Computed values

crystal	symmetry	system	theory	remark	result
ordered W0.5Mo0.5Te2	-	freestanding sheet, +2.4% biaxial strain in its plane	Stillinger-Weber (force field)	-	E_strained − E_unstrained 13.24 meV/atom; mean in-plane stress (σxx + σyy)/2 (negative in compression) 2.287 N/m
Hf5SnN6	C2/m	-2.4% biaxial strain in the (010) plane	MACE-MPA-0 (machine-learned potential)	-	E_strained − E_unstrained 12.35 meV/atom; average of the two in-plane principal stresses (tension taken as positive) -7.443 GPa
AlGa2As3	I-4m2	+3% biaxial strain in the (001) plane, other dimensions held	GFN1-xTB (tight binding)	-	E_strained − E_unstrained 15.08 meV/atom; average of the two in-plane principal stresses (tension taken as positive) 3.277 GPa
In4TeSe2S	Fmm2	-3% biaxial strain in the (001) plane, other dimensions held	GGA-PBEsol	-	E_strained − E_unstrained 12.94 meV/atom; average of the two in-plane principal stresses (tension taken as positive) -2.767 GPa
wurtzite indium arsenide	-	-4.5% biaxial strain in the (0001) plane	GGA-PBE	-	E_strained − E_unstrained 43.28 meV/atom; average of the two in-plane principal stresses (tension taken as positive) -5.521 GPa
ordered W0.5Mo0.5Al5	P312	-0.75% uniaxial strain along [1-100]	EAM (force field)	-	E_strained − E_unstrained 0.214 meV/atom; σ (uniaxial, tension positive) -0.575 GPa
ordered In0.5Ga0.5Te	I222	+2% biaxial strain in the (100) plane	GGA-PBE	-	E_strained − E_unstrained 2.492 meV/atom; average of the two in-plane principal stresses (tension taken as positive) 0.735 GPa
ordered Ge0.125Si0.875	R3	+2.25% shear strain between [1-100] and [0001]	Tersoff (force field)	-	E_strained − E_unstrained 1.170 meV/atom; shearing stress 0.896 GPa
CuMn3As2	P4mm	+3.6% uniaxial strain along [110], other dimensions held	PET-OMat-S (machine-learned potential)	-	E_strained − E_unstrained 9.887 meV/atom; σ (uniaxial, tension positive) 5.937 GPa
Sc5Y2N7	R-3m	-1.5% biaxial strain in the (0001) plane	GGA-PBEsol	-	E_strained − E_unstrained 8.005 meV/atom; average of the two in-plane principal stresses (tension taken as positive) -7.019 GPa
CrWSi4	Cmmm	+0.8% biaxial strain in the (001) plane	DFT-LDA	doubtful	E_strained − E_unstrained 2.720 meV/atom
chalcopyrite ZnGeAs2	I-42d	+1.5% uniaxial strain along [001]	GGA-PBE	-	E_strained − E_unstrained 1.039 meV/atom; σ (uniaxial, tension positive) 0.961 GPa
MnPtGa	P63/mmc	-0.8% biaxial strain in the (0001) plane	SevenNet-0 (machine-learned potential)	-	E_strained − E_unstrained 1.434 meV/atom; average of the two in-plane principal stresses (tension taken as positive) -1.938 GPa
TiTaNbC3	I4mm	+0.5% uniaxial strain along [110]	MACE-MPA-0 (machine-learned potential)	-	E_strained − E_unstrained 0.518 meV/atom; σ (uniaxial, tension positive) 3.010 GPa
PbO	Pmn21	+0.75% biaxial strain in the (010) plane	DFT-LDA	doubtful	E_strained − E_unstrained 0.961 meV/atom; average of the two in-plane principal stresses (tension taken as positive) 1.196 GPa
ZnMgSi2O6	C2/c	+2.25% shear strain between [100] and [010]	GGA-PBEsol	-	E_strained − E_unstrained 1.064 meV/atom; shearing stress 1.378 GPa
PtNi3	Cmmm	+1.5% shear strain between [010] and [100]	MEAM (force field)	-	E_strained − E_unstrained 0.823 meV/atom; shearing stress 1.448 GPa
GaInSc2O6	R3	-1.5% biaxial strain in the (0001) plane	GGA-PBEsol	-	E_strained − E_unstrained 6.318 meV/atom; average of the two in-plane principal stresses (tension taken as positive) -5.750 GPa
ordered EuGa0.5Al1.5	R-3m	-1.5% biaxial strain in the (0001) plane	MACE-MPA-0 (machine-learned potential)	-	E_strained − E_unstrained 4.159 meV/atom; average of the two in-plane principal stresses (tension taken as positive) -2.099 GPa
HgO (mercuric oxide)	P3_221	+1.5% uniaxial strain along [1-100]	PBE+D3	-	E_strained − E_unstrained 0.725 meV/atom; σ (uniaxial, tension positive) 0.944 GPa
Ag2Na3	P4/mmm	+1.5% shear strain between [100] and [001]	PET-OMAD-S (machine-learned potential)	-	E_strained − E_unstrained 0.197 meV/atom; shearing stress 0.176 GPa
ordered In0.4Ga0.6As	Imm2	-2.4% biaxial strain in the (001) plane, other dimensions held	r²SCAN	-	E_strained − E_unstrained 14.05 meV/atom; average of the two in-plane principal stresses (tension taken as positive) -3.926 GPa
ordered Ge0.8125Si0.1875	Cm	-1.5% uniaxial strain along [010]	Tersoff (force field)	-	E_strained − E_unstrained 2.262 meV/atom; σ (uniaxial, tension positive) -2.155 GPa
ordered Si0.375Ge0.625	Pmm2	-1.5% biaxial strain in the (100) plane	GGA-PBEsol	-	E_strained − E_unstrained 5.567 meV/atom; average of the two in-plane principal stresses (tension taken as positive) -2.730 GPa